* Cr2Pu5S12 (C2/m): hybrid DFT (HSE06) theoretical direct band gap 0.74 eV
* orthorhombic Cd2 S3 Zn1 (#44): hybrid DFT (HSE06) theoretical direct band gap 2.37 eV, bandgap calculated with spin–orbit coupling (SOC) 2.36 eV
* monoclinic Li1 Te3 Ti1 Tl1 (#11): r²SCAN+rVV10 theoretical direct band gap 0.32 eV, bandgap calculated with spin–orbit coupling (SOC) 0.00 eV
* rhombohedral Ca2 O6 Sr1 W1 (#146): hybrid DFT (HSE06) theoretical direct band gap 5.14 eV, bandgap calculated with spin–orbit coupling (SOC) 4.95 eV, theoretical SOC-corrected minimum direct gap 5.00 eV
* monoclinic Al4 Na14 O13 (#14): hybrid DFT (HSE06) theoretical direct band gap 4.21 eV, bandgap calculated with spin–orbit coupling (SOC) 4.14 eV
* rhombohedral F15 La1 Zr3 (#160): hybrid DFT (HSE06) theoretical direct band gap 8.34 eV, bandgap calculated with spin–orbit coupling (SOC) 8.27 eV
* monoclinic Cl2 I2 Th1 (#12): r²SCAN+rVV10 theoretical direct band gap 3.05 eV, bandgap calculated with spin–orbit coupling (SOC) 2.77 eV
* orthorhombic Co2 F8 Na1 Ni1 (#65): hybrid DFT (HSE06) theoretical direct band gap 0.55 eV
* monoclinic Se1 Te2 Zn3 (#9): hybrid DFT (HSE06) theoretical direct band gap 2.23 eV, bandgap calculated with spin–orbit coupling (SOC) 1.99 eV, theoretical SOC-corrected minimum direct gap 1.99 eV
* monoclinic C₁₄H₈N₂O₄ (#7): hybrid DFT (HSE06) theoretical direct band gap 3.24 eV, bandgap calculated with spin–orbit coupling (SOC) 2.97 eV
* monoclinic O6 Pu1 Rh1 Sr2 (#14): r²SCAN+U theoretical direct band gap 0.76 eV, bandgap calculated with spin–orbit coupling (SOC) 0.76 eV
* rhombohedral I6 Na2 Zr1 (#148): r²SCAN+rVV10 theoretical direct band gap 2.08 eV, bandgap calculated with spin–orbit coupling (SOC) 1.77 eV
* cubic Cl1 Cu6 Ir1 O8 (#225): DFT (r2SCAN) theoretical direct band gap 0.45 eV, bandgap calculated with spin–orbit coupling (SOC) 0.42 eV
* triclinic B4 O11 Sc2 Sr2 (#2): hybrid DFT (HSE06) theoretical direct band gap 6.50 eV, bandgap calculated with spin–orbit coupling (SOC) 6.47 eV
* trigonal Ba2 Br1 H1 O1 (#156): r²SCAN+rVV10 theoretical direct band gap 3.71 eV
* tetragonal Bi2 Ni4 Sb2 Ti3 (#121): hybrid DFT (HSE06) theoretical direct band gap 1.14 eV, bandgap calculated with spin–orbit coupling (SOC) 0.63 eV, theoretical SOC-corrected minimum direct gap 1.11 eV
* orthorhombic Gd2 S5 U1 (#62): hybrid DFT (HSE06) theoretical direct band gap 1.61 eV
* triclinic MgMoO₄·H₂O (#2): hybrid DFT (HSE06) theoretical direct band gap 5.80 eV, bandgap calculated with spin–orbit coupling (SOC) 5.70 eV
* triclinic Ag1 Cl8 Li2 Pa1 (#2): r²SCAN+rVV10 theoretical direct band gap 1.10 eV, bandgap calculated with spin–orbit coupling (SOC) 0.92 eV
* monoclinic Br8 Ce1 Pb2 Rb1 (#10): hybrid DFT (HSE06) theoretical direct band gap 3.85 eV
* tetragonal Cu2 O4 Zn1 (#141): DFT (r2SCAN) theoretical direct band gap 0.83 eV
* triclinic C₂₂H₂₇CoO₆Ti (#1): hybrid DFT (HSE06) theoretical direct band gap 3.21 eV, bandgap calculated with spin–orbit coupling (SOC) 3.21 eV
* monoclinic Ba1 O8 Te1 Ti2 (#12): hybrid DFT (HSE06) theoretical direct band gap 5.15 eV, bandgap calculated with spin–orbit coupling (SOC) 4.94 eV, theoretical SOC-corrected minimum direct gap 5.15 eV
* rutile-type vanadium difluoride: r²SCAN+U theoretical direct band gap 2.61 eV